First-principles data

| crystal | space group | system | theory | remark | surface energy [J/m²] |
|---|---|---|---|---|---|
| Sr₂Sb₂Te(101) slab | I4/mmm | 16.6 Å slab | PBEsol+D3(BJ) | doubtful: it includes the strain energy of another functional's geometry | 0.75 |
| Ga₂AlAs₃(010) slab | Cc | 6.9 Å slab | r2SCAN+D3(BJ)+SOC | doubtful: it includes the strain energy of another functional's geometry | 0.78 |
| Pb₂Sn₂S₃Se(10-10) slab | R-3m | 6.0 Å slab | SevenNet-0 (machine-learned potential) | - | 0.24 |
| AgPS(100) slab | Pnma | 17.7 Å slab | r2SCAN | - | 0.27 |
| Mg5Ga2 | C2/c | (001) surface, 11.3 Å film | LDA | doubtful: it includes the strain energy of another functional's geometry | 0.94 |
| SrRh2As2 | I4/mmm | (101) surface, 15.2 Å film | r2SCAN+SOC | doubtful: it includes the strain energy of another functional's geometry | 0.86 |
| InB₂P₂As(11-20) slab | P3m1 | 5.2 Å slab | PET-OMAD-S (machine-learned potential) | - | 0.69 |
| HfPtGe | Pnma | (001) surface, 7.6 Å film | PBEsol | - | 2.24 |
| TiNb₅Mo₆(001) slab | Immm | 20.3 Å slab | HSE06 | doubtful: it includes the strain energy of another functional's geometry | 2.78 |
| In₄AlN₂As₃(11-20) slab | R3m | 7.8 Å slab | PBEsol | - | 0.43 |
| Sr₃MnN₃(0001) slab | P6₃/m | 10.4 Å slab | HSE06 | doubtful: it includes the strain energy of another functional's geometry | 0.58 |
| ordered AlAs₀.₂Sb₀.₈(100) slab | Imm2 | 6.4 Å slab | PBEsol | - | 0.68 |